DFT results

Compound, Symmetry, Theory, Remark, Result
YGa3Al2N6 (yttrium gallium aluminum nitride), C222, r²SCAN, -, shear modulus (Hill average) 74.88 GPa; Young's modulus (Hill average) 197.2 GPa; Poisson's ratio (Hill average) 0.317; longitudinal speed of sound in a polycrystal 7.470 km/s; transverse speed of sound in a polycrystal 3.869 km/s
La2GaTe (lanthanum gallium telluride), P4/mmm, PET-MAD-S 1.6 (machine-learned potential), -, shear modulus (Hill average) 18.40 GPa; Young's modulus (Hill average) 49.41 GPa; energy relative to the Cmcm structure 91.83 meV/atom; Poisson's ratio (Hill average) 0.342
Hg2BeSTe2, I-4m2, PBEsol, -, shear modulus (Hill average) 19.68 GPa; Young's modulus (Hill average) 52.51 GPa; elastic constant C11 82.22 GPa; elastic constant C12 29.44 GPa; elastic constant C13 44.61 GPa; elastic constant C33 73.98 GPa
PdGe2 (palladium germanide), Cmce, PET-OMat-S (machine-learned potential), -, shear modulus (Hill average) 21.99 GPa; Young's modulus (Hill average) 61.66 GPa; Poisson's ratio (Hill average) 0.402; longitudinal speed of sound in a polycrystal 4.158 km/s; transverse speed of sound in a polycrystal 1.683 km/s; elastic Debye temperature 216.7 K
V2Fe2Co3 intermetallic, R3m, SevenNet-0 (machine-learned potential), -, shear modulus (Hill average) 47.27 GPa; Young's modulus (Hill average) 132.2 GPa; elastic constant C11 322.3 GPa; elastic constant C12 207.3 GPa; elastic constant C13 124.8 GPa; elastic constant C33 381.7 GPa
C2H6Br5SeTa, Cmc21, PET-OMat-S+D3(BJ) (machine-learned potential), -, shear modulus (Hill average) 6.41 GPa; Young's modulus (Hill average) 15.78 GPa; Poisson's ratio (Hill average) 0.231
Ga2In2As3Sb, P3m1, HISS, -, shear modulus (Hill average) 37.69 GPa; Young's modulus (Hill average) 94.80 GPa; elastic constant C11 118.4 GPa; elastic constant C12 42.73 GPa; elastic constant C13 30.55 GPa; elastic constant C33 142.4 GPa
K2TaBr6 (potassium tantalum bromide), Fm-3m, PET-MAD-S 1.6 (machine-learned potential), -, shear modulus (Hill average) 7.45 GPa; Young's modulus (Hill average) 19.17 GPa; elastic constant C11 20.87 GPa; elastic constant C12 12.08 GPa; elastic constant C44 10.60 GPa; Poisson's ratio (Hill average) 0.287
Co5Pt2, C2/m, EAM (force field), -, shear modulus (Hill average) 54.34 GPa; Young's modulus (Hill average) 149.5 GPa; Poisson's ratio (Hill average) 0.376; longitudinal speed of sound in a polycrystal 4.490 km/s; transverse speed of sound in a polycrystal 2.004 km/s; elastic Debye temperature 294.0 K
Mn2Ta2CSi2, I4/mmm, HSEsol, doubtful, shear modulus (Hill average) 135.8 GPa; Young's modulus (Hill average) 339.9 GPa; elastic constant C11 480.3 GPa; elastic constant C12 132.7 GPa; elastic constant C13 79.48 GPa; elastic constant C33 510.5 GPa
Li2SiTe3, Imm2, vdW-DF-C09, -, shear modulus (Hill average) 9.80 GPa; Young's modulus (Hill average) 26.38 GPa; Poisson's ratio (Hill average) 0.346; longitudinal speed of sound in a polycrystal 3.230 km/s; transverse speed of sound in a polycrystal 1.567 km/s
Hf3TiBi2As2 (hafnium titanium bismuth arsenide), P3m1, PET-OMAD-S (machine-learned potential), -, shear modulus (Hill average) 55.33 GPa; Young's modulus (Hill average) 141.5 GPa; elastic constant C11 151.9 GPa; elastic constant C12 68.73 GPa; elastic constant C13 90.14 GPa; elastic constant C33 161.4 GPa
HfV2TiN2 (hafnium vanadium titanium nitride), Pm, SevenNet-l3i5 (machine-learned potential), doubtful: it relaxed to a cell whose proportions differ from the given one's by over 8%, shear modulus (Hill average) 82.45 GPa; Young's modulus (Hill average) 220.1 GPa; Poisson's ratio (Hill average) 0.335; longitudinal speed of sound in a polycrystal 6.384 km/s; transverse speed of sound in a polycrystal 3.182 km/s; elastic Debye temperature 462.9 K
CsRb3P2F10, Pmm2, PET-MAD-S 1.6 (machine-learned potential), -, shear modulus (Hill average) 10.40 GPa; Young's modulus (Hill average) 27.01 GPa; Poisson's ratio (Hill average) 0.298; longitudinal speed of sound in a polycrystal 3.237 km/s; transverse speed of sound in a polycrystal 1.736 km/s; elastic Debye temperature 215.2 K
NbCo6Cu5 intermetallic, Cmmm, SevenNet-l3i5 (machine-learned potential), -, shear modulus (Hill average) 62.92 GPa; Young's modulus (Hill average) 170.6 GPa; Poisson's ratio (Hill average) 0.355; longitudinal speed of sound in a polycrystal 5.590 km/s; transverse speed of sound in a polycrystal 2.648 km/s; elastic Debye temperature 389.8 K
CdNbF6 (cadmium niobium fluoride), Fm-3m, LDA, -, shear modulus (Hill average) 24.15 GPa; Young's modulus (Hill average) 66.96 GPa; elastic constant C11 229.5 GPa; elastic constant C12 32.88 GPa; elastic constant C44 4.03 GPa; Poisson's ratio (Hill average) 0.387